Simulation summary

Ni4Hf3Si4 (space group Immm)
functional: DFT-PBEsol
near-Fermi-level density of states (DOS, window half-width ≈ 0.4 eV): 0.374 states/eV per atom

SnCdPb2Te4 (space group Cccm), -0.8% uniaxial strain along [100]
functional: DFT-r2SCAN
near-Fermi-level density of states (DOS, window half-width ≈ 0.4 eV): 0.072 states/eV per atom
strain energy per atom: 0.369 meV per atom
tension-positive uniaxial stress: -0.423 GPa

CoPtFeMn (space group Imm2), -3.6% uniaxial strain along [100], other dimensions held
functional: BEEF-vdW
near-Fermi-level density of states (DOS, window half-width ≈ 0.4 eV): 1.237 states/eV per atom
maximum local spin moment: 2.537 μ_B

ZnMgRu2Cr (space group Pmmn)
functional: optB86b-vdW
near-Fermi-level density of states (DOS, window half-width ≈ 0.4 eV): 0.840 states/eV per atom

AgGa6Sn (space group Amm2)
functional: BEEF-vdW
near-Fermi-level density of states (DOS, window half-width ≈ 0.4 eV): 0.376 states/eV per atom

PtPdY3La2 (space group P-1)
functional: DFT-PBEsol
near-Fermi-level density of states (DOS, window half-width ≈ 0.4 eV): 1.148 states/eV per atom

Pt5Se9Te (space group Cm), -2.4% uniaxial strain along [001]
functional: rev-vdW-DF2
near-Fermi-level density of states (DOS, window half-width ≈ 0.4 eV): 0.320 states/eV per atom
strain energy per atom: 2.736 meV per atom
tension-positive uniaxial stress: -1.704 GPa

IrZrSi (space group Pnma)
functional: optB88-vdW
near-Fermi-level density of states (DOS, window half-width ≈ 0.4 eV): 0.532 states/eV per atom